{"compound": "Cu3TeSe", "space_group": "P4mm", "system": "superlattice, 1/1 stacking", "method": "DFT-r2SCAN", "calculated band gap E_g [eV]": 0.00}